Calculations on a free-standing HfO$_2$ slab (parent phase: polar orthorhombic Pca21, orientation: (011), cation layers: 8) (polar axis along c, each face with 3 extra O in peroxide form per 37 Å² surface cell) with PBEsol on r2SCAN+rVV10 geometries (remark: not checked against measurements; includes the effect of the field from its faces' net charge; rough, as the bare film leaves this phase) yield an energy change from the bare film (per O added as a peroxide, taking up O2, negative if favorable) of 0.646 eV.